Crystal & Symmetry & System & Method & Result \\
\hline
ScVB4 & Pmmm & neutral B vacancy (site 2 of 2), 24-atom cell, from the pure elements & PET-MAD-S 1.6 (machine-learned potential) & defect formation energy 2.35 eV \\
cubic Cu3Mg3As4 & P-43m, cubic & neutral Mg self-interstitial (Mg_{i}), cell size N_atoms = 40 & GGA-PBE & largest shift of a host atom 2.608 Å \\